Calculations on an O atom (neighbours Ga at 1.87 Å (which has 4 O), In at 2.04 Å (5 O), In at 2.11 Å (4 O); 2.51 Å from the defect) at an O vacancy holding one H (charge -1; as H on metal; the missing O was bonded to 1 Ga and 2 Zn; nearest metals Zn at 1.3 Å, Zn at 1.6 Å, Ga at 1.7 Å, In at 3.1 Å and Zn at 3.5 Å) in amorphous InGaZnO4 of low density (5.24 g/cm³) with DFT (r2SCAN) (remark: not checked against measurements; a learned potential made the glass; metals trap two of the electrons, and in HSE06 such forms are almost never as stable as charge +1; without the cell's charged background, about 0.2 eV higher per unit of positive charge; with the core hole its sign may differ) yield an initial-state O 1s binding-energy shift (relative to its element's mean in the defect-free film) of -0.57 eV and an initial-state O 1s binding-energy shift (relative to the same atom without the defect) of -0.77 eV.